Calculated properties

At the DFT-HSE06 level, V_O + N near the interface of a-Al2O3 on a-InGaZnO4 (1.6 Å deep in a-InGaZnO4, measured from interface 2) (remark: one site in one model; includes a wider rearrangement of the stack; a lower structure may be missing; an unsure charge correction; not checked against measurements) shows a binding energy (positive if bound) relative to a free N atom (Fermi level at the VBM of amorphous InGaZnO4) of 9.02 eV and a binding energy (positive if bound) relative to a free N atom (Fermi level at mid-gap of amorphous InGaZnO4) of 5.09 eV.
At the DFT-r2SCAN level, V_O–N complex near the a-SiO2/a-InGaZnO4 interface, model 2 (1.2 Å deep in a-InGaZnO4, measured from interface 1) (remark: one site in one model; the defect moves or rebonds away from this site; a nearby site is lower; a lower state of another sort isn't counted; a lower structure may be missing; its depth differs with its charge; not checked against measurements) shows a binding energy (positive if bound) relative to a free N atom (charge +2 before and after) of 2.42 eV.
According to DFT-HSE06, an O vacancy plus N close to the interface between monoclinic-phase HfO2(001) and amorphous SiO2 (0.6 Å deep in a-SiO2, measured from interface 1) (remark: one site in one model; the defect moves or rebonds away from this site; includes a wider rearrangement of the stack; not checked against measurements) has a binding energy (positive if bound) relative to a free N atom (charge +1 before and after) of 4.62 eV.